First-principles data

Within PBE0-D3(BJ)//ωB97X-D3(BJ), the gas-phase electron-impact dissociative ionization e + SiBrI3 → SiBrI2⁺ + I + 2e (remark: not checked against measurements) is found to have a thermochemical threshold energy at 0 K of 10.23 eV.
the gas-phase dissociative electron attachment e⁻ + OSiMe3 → Si(O)Me2 + CH3⁻ (parent molecule: trimethylsiloxyl radical) was studied in r2SCAN-D4//ωB97X-D3(BJ) (remark: not checked against measurements), where its thermochemical threshold energy at 0 K equals 1.19 eV.
Within PBE0-D3(BJ)//ωB97X-D3(BJ), the gas-phase dissociative ionization e⁻ + C2H3F → CHF=CH⁺ (rearranged) + H + 2 e⁻ (parent molecule: fluoroethylene) is found to have a thermochemical threshold energy at 0 K of 13.44 eV.
Within ωB97M-V//ωB97X-D3(BJ), the gas-phase dissociative electron attachment e⁻ + Al(NEt2) → Al + NEt2⁻ (remark: not checked against measurements) is found to have a thermochemical threshold energy at 0 K of 3.08 eV.
Within B2GP-PLYP-D3(BJ)//ωB97X-D3(BJ), the gas-phase EI fragmentation pathway RuH(PF3) + e⁻ → Ru(PF3) + H⁺ + 2e⁻ (remark: not checked against measurements) is found to have a thermochemical threshold energy at 0 K of 16.34 eV.
the gas-phase dissociative ionization e⁻ + MgCl(NCO) → MgCl + NCO⁺ + 2 e⁻ was studied in PBE0-D3(BJ)//ωB97X-D3(BJ) (remark: not checked against measurements), where its thermochemical threshold energy at 0 K equals 16.29 eV.
Within r2SCAN-D4//ωB97X-D3(BJ), the gas-phase dissociative ionization e⁻ + ZnMe(SiCl3) → ZnMe + SiCl3⁺ + 2 e⁻ (remark: not checked against measurements) is found to have a thermochemical threshold energy at 0 K of 10.87 eV.
Within CCSD(T)//ωB97X-D3(BJ), the gas-phase reaction e + HfCl(OH)3 → OH⁺ + HfCl(OH)2 + 2e (remark: not checked against measurements) is found to have a thermochemical threshold energy at 0 K of 18.63 eV.